## PdGeO₄ (space group C2/m, monoclinic), hydrogen in an interstitial position, at the chemical potentials of the host's decomposition phases
r²SCAN+rVV10 with HSE06 band edges results
remark: further charges may be stable
defect formation energy of the +1 charge state for E_F at the valence band edge: -1.65 eV
defect formation energy of the 0 charge state for E_F at the valence band edge: 0.50 eV

## hexagonal Ga2S3 (space group P61), Cl on S's site, site 6a at 0.01 0.67 0.71, in the growth that favours it most
r²SCAN with HSE06 band edges results
defect formation energy of the +1 charge state for E_F at the valence band edge: -0.86 eV
defect formation energy of the -1 charge state for E_F at the valence band edge: 3.47 eV
defect formation energy of the -2 charge state for E_F at the valence band edge: 6.77 eV
defect formation energy of the -3 charge state for E_F at the valence band edge: 9.87 eV

## Li5La5Si4N12 (space group P-4b2), C on N's site, site 4g at 0.21 0.71 0
r²SCAN with HSE06 band edges results
PL FWHM (300 K, electron capture, initial charge 0): 0.50 eV

## Ba₄O₃ (space group P4̄3m, cubic), (100) slab, terminated by half a plane of O over 2 Ba
r²SCAN+rVV10 results
γ_surf: 0.3 J m⁻²

## Ca₂VO₃ (space group P3̄m1, trigonal), (101̄0) slab, terminated by CaO over VO, from the bulk band edges
HSE06 results
ionisation energy: 4.0 eV

## Ba2ZnTeO6 (space group R-3m), (10-11) surface, ending in half a plane of Te over ZnO2
r²SCAN results
occupied surface-state energy relative to the VBM: 1.87 eV
mean of the two principal surface stresses (tension positive): 0.3 N/m

## Y₃VO₅(OH)₃ (space group P2₁/m, monoclinic), (121̄) slab, terminated by H (out of O₃H₂) over OH, O₃H (out of O₃H₂) and VO, from the bulk band edges
HSE06 results
ionisation energy: 5.0 eV

## Fe3Co (space group Immm), (011) surface, ending in half a plane of Fe over Fe and Co
r²SCAN results
γ_surf: 2.8 J m⁻²

## 3C-SiC, carbon-site cobalt, under the most favorable growth conditions for the defect
r²SCAN with HSE06 band edges results
remark: further charges may be stable
formation energy with the Fermi level at midgap: 4.35 eV

## CuAlGeS₄ (space group I4̄, tetragonal), hydrogen in an interstitial position, under the most favorable growth conditions for the defect
r²SCAN with HSE06 band edges results
formation energy with the Fermi level at midgap: 1.59 eV

## Sc2SeS2 (space group Immm), Er on Sc's site, in the growth that favours it most
r²SCAN with HSE06 band edges results
defect formation energy of the +2 charge state for E_F at the valence band edge: 0.82 eV
defect formation energy of the 0 charge state for E_F at the valence band edge: 0.14 eV

## As₂S₂.₂₅O₀.₇₅ (space group P2₁/c, monoclinic), random mixed crystal
r²SCAN+rVV10 results
remark: The cell didn't keep the structure that is given, since its atoms lie 0.36 Å (rms) from their sites, so its values are those of a distorted form
enthalpy of mixing: 60.1 meV per atom
mixing enthalpy interaction parameter: 0.534 eV per shared site
mass per unit volume: 3.24 g/cm3
excess volume relative to Vegard's law: 11.0 %

## HgCd₂Te₂Se (space group Cmc2₁, orthorhombic), tellurium-site fluorine, under the most favorable growth conditions for the defect
r²SCAN+rVV10 with HSE06 band edges results
defect formation energy of the +1 charge state for E_F at the valence band edge: 0.68 eV
defect formation energy of the -1 charge state for E_F at the valence band edge: 2.27 eV

## Ba₃P₂ (space group Ia3̄, cubic), (110) slab, terminated by P over 2 Ba and, on the other side, terminated by Ba₂P over Ba
r²SCAN+rVV10 results
surface energy averaged over both terminations: 0.57 J m⁻²
occupied surface-state energy relative to the VBM: 0.31 eV
mean direction-averaged surface stress (tensile positive): 0.3 N/m

## NiPt₃ (space group P4/mmm, tetragonal), Mn at infinite dilution
r²SCAN results
remark: it replaces Pt
solution enthalpy at the solid solubility limit: 0.37 eV
volume difference relative to the pure host: -1.0 Å³ per solute atom
μ_solute: -4.1 Bohr magnetons

## Ca4Al6O13 (space group I-43m), interstitial Al
DD-RSH-CAM results
remark: further charges may be stable
transition level ε(+3/+2) measured from the VBM: 4.69 eV
transition level ε(+3/+2) measured down from the CBM: 3.29 eV
transition level ε(+2/+1) measured from the VBM: 6.12 eV
transition level ε(+2/+1) measured down from the CBM: 1.86 eV

## MgCdZn₂Te₄ (space group I4̄2m, tetragonal), tellurium-site nitrogen, under the most favorable growth conditions for the defect
r²SCAN+rVV10 with HSE06 band edges results
defect formation energy of the 0 charge state for E_F at the valence band edge: 2.93 eV
defect formation energy of the -1 charge state for E_F at the valence band edge: 3.00 eV

## YSc₃Se₆ (space group P2₁/m, monoclinic), selenium-site nitrogen, Wyckoff position 2e (0.45, 0.25, 0.11), at the chemical potential limit most favorable to the defect
r²SCAN with HSE06 band edges results
defect formation energy of the 0 charge state for E_F at the valence band edge: 1.78 eV
defect formation energy of the -1 charge state for E_F at the valence band edge: 1.81 eV

## Sr2Bi2O2Se3 (space group C2/m), O vacancy, in the growth that favours it most
r²SCAN with HSE06 band edges results
remark: further charges may be stable
formation energy with the Fermi level at midgap: 1.43 eV

## B2 HoRh, (100) slab, terminated by half a plane of Ho over Rh
r²SCAN results
vacuum work function: 2.3 eV

## Sr₂CuInO₃S (space group P4/nmm, tetragonal), neutral sulfur-site vacancy, S-rich regime
r²SCAN results
remark: Another defect let the crystal relax to a form that is 3 meV per atom lower, so the crystal is unstable at 0 K, and these numbers are for the undistorted form
E_f: 3.2 eV

## Ba2DyNbO6 (space group Fm-3m), O vacancy, in the growth that favours it most
r²SCAN with HSE06 band edges results
remark: further charges may be stable; The perfect crystal gains by a distortion that a defect or a carrier set off in another calculation, so it is probably unstable at 0 K, and these numbers are for the undistorted form
defect formation energy of the +2 charge state for E_F at the valence band edge: -6.16 eV
defect formation energy of the +1 charge state for E_F at the valence band edge: -2.69 eV
defect formation energy of the 0 charge state for E_F at the valence band edge: 1.49 eV

## BeCdGe₂P₄ (space group I4̄, tetragonal), cadmium-site promethium
HSE06 results
remark: 4f levels left out
transition level ε(+1/-1) measured from the VBM: 1.35 eV
transition level ε(+1/-1) measured down from the CBM: 0.37 eV

## YAuAl₃ (space group I4mm, tetragonal), (001) slab, terminated by half a plane of Y over Au
r²SCAN results
vacuum work function: 3.0 eV